With a learned potential, on a structure that the potential relaxed and DFT didn't, we obtain for Y₄C₃ [I-43d, no. 220] a volume after relaxation with a machine-learning interatomic potential instead of DFT of 17.05 Å^3/atom, a ΔEf with both energy and relaxation from an ML potential instead of DFT of -0.421 eV per atom and a machine-learned force field energy above the hull of competing phases (MLFF-optimised geometry, not optimised by DFT) of 25 meV per atom. Calculations on Ta4SbSe [Pmma] with a learned potential, on a structure that the potential relaxed and DFT didn't yield a volume after relaxation with a machine-learning interatomic potential instead of DFT of 19.53 Å^3/atom, a ΔEf with both energy and relaxation from an ML potential instead of DFT of -0.345 eV per atom and a machine-learned force field energy above the hull of competing phases (MLFF-optimised geometry, not optimised by DFT) of 46 meV per atom. Calculations on Ti₂CrMgSr₄O₁₂ [P4mm, no. 99] with a learned potential, on a structure that the potential relaxed and DFT didn't yield a volume after relaxation with a machine-learning interatomic potential instead of DFT of 11.77 Å^3/atom, a ΔEf with both energy and relaxation from an ML potential instead of DFT of -3.035 eV per atom and a machine-learned force field energy above the hull of competing phases (MLFF-optimised geometry, not optimised by DFT) of 71 meV per atom. Calculations on Cu13Be3Ge2 [P-6m2] with a learned potential, on a structure that the potential relaxed and DFT didn't yield a volume after relaxation with a machine-learning interatomic potential instead of DFT of 11.43 Å^3/atom, a ΔEf with both energy and relaxation from an ML potential instead of DFT of 0.013 eV per atom and a machine-learned force field energy above the hull of competing phases (MLFF-optimised geometry, not optimised by DFT) of 57 meV per atom. Calculations on Mo₂KO₅ [P2/m, no. 10] with a learned potential, on a structure that the potential relaxed and DFT didn't yield a volume after relaxation with a machine-learning interatomic potential instead of DFT of 11.58 Å^3/atom, a ΔEf with both energy and relaxation from an ML potential instead of DFT of -2.070 eV per atom and a machine-learned force field energy above the hull of competing phases (MLFF-optimised geometry, not optimised by DFT) of 48 meV per atom. Calculations on ordered Ta₀.₅Nb₀.₅C [R3m, no. 160] with a learned potential, on a structure that the potential relaxed and DFT didn't yield a volume after relaxation with a machine-learning interatomic potential instead of DFT of 11.23 Å^3/atom, a ΔEf with both energy and relaxation from an ML potential instead of DFT of -0.604 eV per atom and a machine-learned force field energy above the hull of competing phases (MLFF-optimised geometry, not optimised by DFT) of 129 meV per atom. Calculations on V₂K₃AsO₈ [P1, no. 1] with a learned potential, on a structure that the potential relaxed and DFT didn't yield a volume after relaxation with a machine-learning interatomic potential instead of DFT of 16.09 Å^3/atom, a ΔEf with both energy and relaxation from an ML potential instead of DFT of -2.207 eV per atom and a machine-learned force field energy above the hull of competing phases (MLFF-optimised geometry, not optimised by DFT) of 45 meV per atom. With a learned potential, on a structure that the potential relaxed and DFT didn't, we obtain for AlNb₃Hf₂Si₂As [Pnma, no. 62] a volume after relaxation with a machine-learning interatomic potential instead of DFT of 16.76 Å^3/atom, a ΔEf with both energy and relaxation from an ML potential instead of DFT of -0.751 eV per atom and a machine-learned force field energy above the hull of competing phases (MLFF-optimised geometry, not optimised by DFT) of 56 meV per atom.